Ru(EtCp)2 adsorbed on Ru(10-15) precovered with 1.2 (EtCp) per nm², 1.69 nm² cell by rev-vdW-DF2 (remark: this method missed its lab check on clean surfaces; an adsorbed state may be short-lived) => ΔE_ads (negative for stable adsorption) -2.22 eV, change in adsorption energy relative to the clean surface (positive = weaker binding) 0.86 eV
amorphous Al2O3 with 7.2 OH per nm², reaction O-H* + MoCp2H2 → O-MoH2(C5H5)* + CpH (MoCp2H2 = bis(cyclopentadienyl)dihydridomolybdenum) at a full inhibitor layer of acetic acid (bound by AcOH + OH* → C2H3O2* + H2O; 5.4 per nm²), less one molecule per cell,, 1.11 nm² cell by r2SCAN+rVV10 (remark: an unconfirmed saddle; one patch of a glass that a learned potential made; the reference layer relaxed to a lower form; the slab has a lower form) => q_Bader of the reacting O atom at the transition state -1.37 e, q_Bader of the reacting H atom at the transition state 0.44 e, q_Bader of the reacting Mo atom at the transition state 1.56 e, q_Bader of the reacting C atom at the transition state -0.20 e
the gas-phase dissociative electron attachment e⁻ + MgH(tBu) → MgH + tBu⁻ by PBE0-D3(BJ)//ωB97X-D3(BJ) (remark: not checked against measurements) => minimum energy thermochemically required for the reaction at 0 K 2.06 eV
the reaction CH3NHCH2CH* → CH3NHCH2C* + H* on Ni(111) by r2SCAN+rVV10//rev-vdW-DF2 (remark: not checked against measurements) => ΔE_rxn (species adsorbed separately) -0.08 eV
PH3 adsorbate on the Al/Ir-terminated IrAl(110) facet by detailed balance with unit sticking on r2SCAN+rVV10//rev-vdW-DF2 (remark: the same calculation in rev-vdW-DF2 missed its lab check on binding energies) => log10(k_des/s⁻¹) at 200 °C -5.2, log10(k_des/s⁻¹) at 300 °C -1.6, log10(k_des/s⁻¹) at 400 °C 0.9
the aqueous equilibrium [Ce(C6H4O2)(H2O)7]⁺ ⇌ [Ce(C6H4O2)(OH)(H2O)4] + 2 H2O + H⁺, ligand, in any protonation state: catecholate by r2SCAN-D4/SMD//B3LYP-D4 with no outer waters and a literature proton hydration energy (remark: the same calculation in ωB97M-V/SMD missed its lab check; the method's mean absolute error on like measurements is 4.0 log units; Ce's f orbital was held fixed, which can move it by several kJ/mol) => acidity constant pK_a at 25 °C 11.4
bare Rh(111), surface Rh atom (bonded to H and 9 Rh; level with the adsorbate-free surface's top heavy atom; one of 7 alike) beside the adsorbed product of the step SiH3* → SiH2* + H* (earlier: SiH4 dissociates at its bond to H), coverage 1.01 per nm² by PBEsol ΔSCF on r2SCAN+rVV10 geometries (remark: its lab check passed, but had no case like this; two H had left the Si atom beforehand, which the equation doesn't show; the product may have lower forms) => binding energy of the Rh 3d5/2 photoemission line (zero at the Fermi level, calibrated using one measured line) 306.83 eV, ΔBE(Rh 3d5/2) vs. the substrate peak -0.38 eV
the Σ43 (335)[1-10] symmetric tilt grain boundary in diamond-cubic C by HSE06 (remark: not checked against measurements) => grain boundary energy 2.197 J/m2
Ir(111) (clean surface), C atom (bonded to 3 H and N; one of 6 alike) of intact adsorbed SiH(NMe2)3, coverage 0.98 per nm² by RPBE ΔSCF on r2SCAN+rVV10 geometries (remark: its lab check passed, but had no case like this; at best metastable, as a reacted form is lower) => binding energy of the C 1s photoemission line (zero at the Fermi level, calibrated using one measured line) 285.25 eV
gas-phase reaction NbBr3 → NbBr2 + Br by a collision-limit estimate on ωB97M-V//PBE0-D3(BJ) (remark: not checked against measurements) => upper bound on log10(k∞/s⁻¹) at 200 °C -22.1, upper bound on log10(k∞/s⁻¹) at 300 °C -15.4, upper bound on log10(k∞/s⁻¹) at 400 °C -10.7
amorphous InGaZnO4 (cooled at 270 K/ps), O atom (neighbours Ga at 1.89 Å (which has 4 O), Zn at 1.92 Å (4 O), Zn at 2.12 Å (4 O), In at 2.29 Å (4 O); 3.18 Å from the defect) at an O vacancy (charge +1; the missing O was bonded to 2 In and 1 Zn; nearest metals Zn at 1.9 Å, In at 2.2 Å, In at 2.5 Å, Zn at 2.8 Å and Zn at 3.1 Å) by HSE06 on r2SCAN geometries (remark: not checked against measurements; a learned potential made the glass; this form is never the stable one in HSE06) => isotropic ¹⁷O hyperfine constant a_iso -89.0 MHz, smallest-magnitude ¹⁷O A-tensor principal component -76.0 MHz, principal value of A(¹⁷O) with the second-largest magnitude -76.0 MHz, largest-magnitude principal value of the ¹⁷O hyperfine tensor -114 MHz
H3PO4-mediated Al–Sb bond scission in the AlSb model cluster Al(OH)2(H2O)-SbH2 in water, 3 further explicit waters, etchant at 1 mol/L, a path on which the metal first binds the new group by ωB97M-V/C-PCM//B3LYP-D4 (remark: this method missed its lab check; includes the metal's uptake of water; the metal may hold too few waters) => ΔG of the reactant complex vs. separated reactants (25 °C) -18.9 kJ/mol, ΔG‡(TS1) vs. separated reactants (Al–O formation, 25 °C) 12.4 kJ/mol, G(first intermediate) − G(separated reactants) at 25 °C (intermediate with the bond intact and a new non-water group on the metal) -53.7 kJ/mol, Gibbs energy of the Al–Sb cleavage transition state (TS2) at 25 °C measured from the reactants at infinite separation -12.4 kJ/mol, Gibbs energy of the second intermediate relative to the separated reactants (with the bond broken and a new group other than water on the metal, 25 °C) -16.0 kJ/mol, ΔG(TS3, H transfer) vs. separated reactants at 25 °C -14.6 kJ/mol
the reaction CH3C(CH2)O* → CH3CCH2* + O* on Mo(110) by RPBE//rev-vdW-DF2 (remark: not checked against measurements) => ΔE_rxn (species adsorbed separately) -1.41 eV
Si-terminated TiSi(210) slab with SiBr2I2 adsorbed (bulk axes b < c < a) by rev-vdW-DF2 (remark: this method missed its lab check; an adsorbate has partly split; some starts fell apart, so it may be short-lived) => ΔE_ads (negative for stable adsorption) -2.22 eV, formation energy with HBr(g), SiH4(g), HI(g) and H2(g) as reference species -5.04 eV
gaseous BMe2(OCH2CF3)⁺, doublet, cation of: dimethyl(2,2,2-trifluoroethoxy)borane by ωB97X-D3(BJ) => shortest B–C bond length (central atom to ligand) 1.602 angstrom, maximum centre-to-ligand B–C distance 1.713 angstrom, r(B-O) 1.289 angstrom, angle C-B-C 106 degrees, C-B-O bond angle (min.) 123 degrees, widest angle at boron between B–C and B–O bonds 131 degrees
gas-phase reaction CH3CH2OH + cyclo[OSiH2OSiH2] → CH3CH2OSiH2OSiH2OH, second reactant: a molecular model of a siloxane ring of two Si; surface modeled: silica by PW6B95-D3(BJ)//ωB97X-D3(BJ) (remark: not checked against measurements) => 298 K reaction enthalpy -124.1 kJ/mol